Q: What does r²SCAN, of the electrons alone, at long wavelengths give for NaAgSn2Te3 [R3m]?
A: The birefringence is 0.891 and the refractive index is 4.420.

Task: estimate the r²SCAN, of the electrons alone, at long wavelengths result for alpha-CsCl [Pm-3m].
Answer: birefringence 0.000 and refractive index 1.660
In experiments on CsCl (Pm-3m), the refractive index is 1.64 (cubic, single crystal, at 589 nm, 298 K).

Task: estimate the r²SCAN, of the electrons alone, at long wavelengths result for K2S2 [P-62m].
Answer: birefringence 0.226 and refractive index 1.734

Q: What does HSE06, of the electrons alone, at long wavelengths give for CaFe2O4-type BaLa2O4?
A: The birefringence is 0.039 and the refractive index is 1.991.

Task: estimate the r²SCAN, of the electrons alone, at long wavelengths result for Li2SnF6 [P-31m].
Answer: birefringence 0.002 and refractive index 1.477

Q: What does r²SCAN, of the electrons alone, at long wavelengths give for Rb3TaO4 [Cm]?
A: The birefringence is 0.010 and the refractive index is 1.603.

Q: What does r²SCAN, of the electrons alone give for Tl2SrI4 [I4/mmm]?
A: The birefringence is 0.065 and the refractive index is 2.208.

Q: What does r²SCAN, of the electrons alone, at long wavelengths give for NaAlPo2 [I4/mcm]?
A: The birefringence is 0.393 and the refractive index is 2.900.

Task: estimate the r²SCAN, of the electrons alone result for PbClF [P-62m].
Answer: birefringence 0.096 and refractive index 2.147
In experiments on PbClF (P4/nmm), the refractive index is 2.15 (single crystal, at 420 nm).

Q: What does HSE06, of the electrons alone, at long wavelengths give for LiBiTi2O6 [R3]?
A: The birefringence is 0.191 and the refractive index is 2.320.

Task: estimate the r²SCAN, of the electrons alone, at long wavelengths result for Ba(OH)F [Imm2].
Answer: birefringence 0.009 and refractive index 1.589

Task: estimate the HSE06, of the electrons alone, at long wavelengths result for Rb2NaInF6 [Fm-3m].
Answer: birefringence 0.000 and refractive index 1.420